With r2SCAN ΔSCF on HSE06 geometries, we obtain for a Si atom (bonded to 3 C at 1.87 to 1.93 Å and 1 Si at 2.44 Å; 2.1 Å from the defect's centre; 0.7 Å into the 4H-SiC from the interface) at an O vacancy with added H (charge +1; 0.7 Å into the amorphous SiO2 from the interface) in a stack of SiO2/4H-SiC(11-20) interface (remark: atoms' shifts narrowly missed their lab check; one small model of the interface; the passivant doesn't stay bonded at the defect; the frozen core made Si's shifts 12% too large in test molecules) an E_B(Si 2p, with defect) − E_B(Si 2p, same atom without defect) of 0.07 eV. Calculations on a Si atom (bonded to 2 O at 1.65 to 1.66 Å and 2 N at 1.70 to 1.71 Å; 1.6 Å from the defect's centre; 1.3 Å into the amorphous Si3N4 from the interface) at an O vacancy (charge +2; 0.2 Å into the amorphous SiO2 from the interface) in a stack of SiO2 on Si3N4 with r2SCAN ΔSCF on HSE06 geometries (remark: atoms' shifts narrowly missed their lab check; one small model of the interface; the defect has rebonded away from its first site; the frozen core made Si's shifts 12% too large in test molecules; not converged with the cell's size) yield a Si 2p BE shift (reference: mean peak position inside the amorphous Si3N4, defect absent) of 2.17 eV. Calculations on a Si atom (bonded to 3 O at 1.58 Å and 1 H at 1.61 Å; bonded to the added H; 5.1 Å into the amorphous SiO2 from the interface) at an O vacancy with added H (charge +1; 5.7 Å into the amorphous SiO2 from the interface) in a stack of model 2 of an amorphous SiO2 film on amorphous InGaZnO4 with r2SCAN ΔSCF on HSE06 geometries (remark: atoms' shifts narrowly missed their lab check; one small model of the interface; a final state kept from drawing electrons into an empty level; the frozen core made Si's shifts 12% too large in test molecules) yield a Si 2p BE shift (reference: mean peak position inside the amorphous SiO2, defect absent) of 1.44 eV. With r2SCAN ΔSCF on HSE06 geometries, we obtain for a Si atom (bonded to 3 O at 1.62 to 1.65 Å and 1 Si at 2.56 Å; 1.3 Å from the defect's centre; 1.7 Å into the amorphous SiO2 from the interface) at an O vacancy (charge 0; 2.2 Å into the amorphous SiO2 from the interface) in a stack of SiO2 on Si0.5Ge0.5(001) biaxially strained to the Si lattice constant (remark: atoms' shifts narrowly missed their lab check; one small model of the interface; the alloy is an ordered stand-in; the frozen core made Si's shifts 12% too large in test molecules) an E_B(Si 2p, with defect) − E_B(Si 2p, same atom without defect) of -0.60 eV.